First-principles data

TaRuRhAl (space group P4mm); DFT (PBEsol); DOS near E<sub>F</sub> (about ±0.2 eV): 0.588 states/eV per atom; average Fermi velocity: 4.408 10⁵ m/s; Hill-averaged shear modulus G<sub>H</sub>: 95.36 GPa; VRH Young's modulus: 252.2 GPa; elastic stiffness coefficient c<sub>11</sub>: 355.7 GPa; elastic stiffness coefficient c<sub>12</sub>: 152.6 GPa
TiWC (space group P3m1); DFT (PBE); DOS near E<sub>F</sub> (about ±0.2 eV): 0.327 states/eV per atom; average Fermi velocity: 2.189 10⁵ m/s
TiWGe<sub>4</sub> (space group P4/mmm); DFT (r2SCAN); DOS near E<sub>F</sub> (about ±0.2 eV): 0.332 states/eV per atom; direction-averaged Drude plasma frequency: 4.630 eV; intraband plasma frequency ω<sub>p</sub> (E ∥ ab): 5.022 eV; unscreened plasma frequency along c: 3.725 eV; orientation-averaged ρλ product: 14.86 10⁻¹⁶ Ω m²; ρ<sub>0λ</sub> within the basal plane: 12.91 10⁻¹⁶ Ω m²
LiNi2Sn (space group Fm-3m); DFT (LDA); DOS near E<sub>F</sub> (about ±0.2 eV): 0.569 states/eV per atom; average Fermi velocity: 5.664 10⁵ m/s
cubic zirconium monocarbide, at 3 GPa; DFT (r2SCAN); DOS near E<sub>F</sub> (about ±0.2 eV): 0.133 states/eV per atom
Nb<sub>3</sub>Ag (space group Cmmm); DFT (PBE); DOS near E<sub>F</sub> (about ±0.2 eV): 0.760 states/eV per atom; average Fermi velocity: 4.336 10⁵ m/s
lutetium diboride (space group P6/mmm), on the lattice of MgB2; DFT (r2SCAN); DOS near E<sub>F</sub> (about ±0.2 eV): 0.256 states/eV per atom; average Fermi velocity: 7.484 10⁵ m/s; direction-averaged Drude plasma frequency: 6.390 eV; intraband plasma frequency ω<sub>p</sub> (E ∥ ab): 6.604 eV; unscreened plasma frequency along c: 5.939 eV; orientation-averaged ρλ product: 9.386 10⁻¹⁶ Ω m²
WMoBSi (space group P3m1), on the lattice of WMoCSi; DFT (PBE); DOS near E<sub>F</sub> (about ±0.2 eV): 0.737 states/eV per atom; average Fermi velocity: 3.461 10⁵ m/s
MoPt<sub>2</sub> (space group Immm); DFT (PBEsol); DOS near E<sub>F</sub> (about ±0.2 eV): 0.595 states/eV per atom; average Fermi velocity: 5.474 10⁵ m/s; Hill-averaged shear modulus G<sub>H</sub>: 156.3 GPa; VRH Young's modulus: 401.0 GPa; isotropic Poisson ratio (VRH): 0.283; v<sub>L</sub> (polycrystal): 5.340 km s⁻¹
BaSn (space group Cmcm); DFT (LDA); DOS near E<sub>F</sub> (about ±0.2 eV): 0.387 states/eV per atom; average Fermi velocity: 3.181 10⁵ m/s
NaTl-type lithium aluminide, +2% uniaxial strain along [110], other dimensions held; PBE+D3(BJ); DOS near E<sub>F</sub> (about ±0.2 eV): 0.169 states/eV per atom; average Fermi velocity: 5.560 10⁵ m/s; E<sub>strain</sub>: 2.056 meV per atom; axial stress under uniaxial loading (tensile positive): 2.211 GPa
TiP-type ZrAs (space group P63/mmc), +1.2% biaxial strain in the (0001) plane; DFT (PBEsol); DOS near E<sub>F</sub> (about ±0.2 eV): 0.319 states/eV per atom; E<sub>strain</sub>: 3.236 meV per atom; average in-plane stress (tensile positive): 2.112 GPa